Computed values

O-site Cl in amorphous In-Ga mixed oxide ([In]:[Ga] = 1:5)
functional: DD-PBE0
remark: a learned potential made the glass; not checked against measurements; the sites that gave a value needn't be typical
standard deviation over sites of the Fermi level, counted upwards from the conduction band minimum, at which the ion takes two electrons and parts into a neutral O vacancy and a distant ion (charge +1): 0.31 eV